Calculated properties

[HSE06 on r²SCAN geometries] In-Ga-O in the amorphous phase (In:Ga at. ratio 1:5), O atom (bonded to 1 In and 2 Ga; 3.22 Å from the defect) at an O vacancy (charge 0; the missing O was bonded to 3 Ga; nearest metals Ga at 1.5 Å, Ga at 1.7 Å, Ga at 1.9 Å, Ga at 3.6 Å and Ga at 3.6 Å) (remark: such values missed their lab check; a learned potential made the glass): ¹⁷O NMR quadrupolar coupling parameter C_Q = 5.49 MHz
[HSE06 hybrid DFT] beta-gallium(III) oxide, complex of a Be dopant on a Ga site and a Sn dopant on a Ga site, charge +1, spin 1/2, on the Ga site with 4 O at a mean 1.84 Å and the Ga site with 6 O at a mean 2.00 Å, about Cs symmetry, nucleus: Ga with 6 O at 1.92 to 2.10 Å, 2.1 Å from the atom with the most spin, mean of 2 alike (remark: the isotropic part lacks core polarization): isotropic hf interaction constant a of ⁶⁹Ga = -48.1 MHz, dipolar hyperfine coupling T(⁶⁹Ga) (A∥ = A_iso + 2T) = -0.84 MHz
[r²SCAN+rVV10] free-standing (011) slab of polar orthorhombic (Pca21) ZrO2 with 8 cation layers, ε_biaxial = -1.5%, bare slab, polar axis ∥ [001] (remark: not checked against measurements; it may have no barrier to the lower form; only metastable): mean nearest-neighbor cation–anion distance in cation layer 7 from the polarization's positive face = 2.127 Å, mean nearest-neighbor cation–anion distance in cation layer 8 from the polarization's positive face = 2.086 Å
[r²SCAN on HSE06 geometries] m-hafnia, complex of a Lu dopant on a Hf site and a Nb dopant on a Hf site, charge +1, spin 1/2, about C1 symmetry, nucleus: Lu with 7 O at 2.15 to 2.33 Å, part of the defect, 2.33 Å from the atom with the most spin (remark: the isotropic part lacks core polarization): isotropic ¹⁷⁵Lu hyperfine coupling a = -15.2 MHz, anisotropic ¹⁷⁵Lu hyperfine constant b (A∥ = a + 2b) = 0.37 MHz